Simulation summary

crystal, space group, method, result
Cs₃PSe₄, #62, HSE06, theoretical direct gap Eg^dir 2.95 eV
CuAlSeS, Pmm2, HSE06, theoretical direct gap Eg^dir 2.26 eV
NaBiHf2O6, Pmn21, HSE06, theoretical direct gap Eg^dir 4.62 eV; volumetric mass density 8.78 g/cm3; energy relative to the most stable decomposition products 32 meV atom⁻¹
VTaO₅, #62, HSE06, theoretical direct gap Eg^dir 3.57 eV